GaN, point defect Pt_Ga, charge -1, spin 1, about C3v symmetry, nucleus: Ga with 4 N at 1.90 to 1.96 Å, 3.03 Å from the atom with the most spin, mean of 3 alike; HSE (remark: the isotropic part lacks core polarization); ⁶⁹Ga isotropic hyperfine coupling: 19.4 MHz; anisotropic part (A∥ − a_iso)/2 of the ⁶⁹Ga hyperfine interaction: 1.85 MHz